First-principles data

compound  symmetry  case  theory  volume [Å³ per atom]
InAl₅Sb₆  #146  -  LDA  29.1
Nb2GaAl3  R-3m  at 9 GPa  MACE-MPA-0 (machine-learned potential)  15.3
La₂TeSeCl₂  #25  -  LDA  32.9
Cu₂HgSnSTe₃  #8  at 4.5 GPa  GGA-PBEsol  25.3